{"compound": "Pt3Pb7", "space_group": "No. 229", "method": "MACE-MPA-0 (machine-learned potential)", "bulk elastic modulus [GPa]": 64}
{"compound": "SrAl2", "space_group": "No. 191", "method": "PET-OMAD-S (machine-learned potential)", "remark": "doubtful: it relaxed to a cell whose proportions differ from the given one's by over 8%", "formation energy from the elements [eV/atom]": -0.22}
{"compound": "Sc4Rh8Zn2AlGa", "space_group": "I4/mmm", "method": "r²SCAN", "volumetric mass density [g/cm^3]": 8.602, "mean NN distance [Å]": 2.668, "a [Å]": 6.183, "c [Å]": 12.43, "mean distance d_avg of the 14 nearest atoms from the Al site [Å]": 2.848}
{"compound": "InGa3Al3Sb7", "space_group": "No. 160", "method": "r²SCAN", "electron band mass [mₑ]": 0.06}
{"compound": "Pd3In", "space_group": "Pm-3m", "system": "+2.4% biaxial strain in the (110) plane", "method": "r²SCAN", "volumetric mass density [g/cm^3]": 10.94, "mean NN distance [Å]": 2.769, "shortest center-to-vertex distance in the Pd coordination polyhedron [Å]": 2.769, "distance from Pd to its farthest first-shell neighbor [Å]": 2.900, "out-of-plane strain normal to (110) [%]": -2.240}
{"compound": "Na4SrAs2", "space_group": "No. 166", "method": "PBEsol", "electron band mass [mₑ]": 0.06}
{"compound": "Ba3GeTe4", "space_group": "No. 123", "method": "B3LYP", "median energy of optical transitions [eV]": 3.944}
{"compound": "ordered Hf0.2Zr0.8N", "space_group": "No. 139", "method": "PBEsol", "near-Fermi-level density of states (DOS, window half-width ≈ 0.2 eV) [states/eV per atom]": 0.322}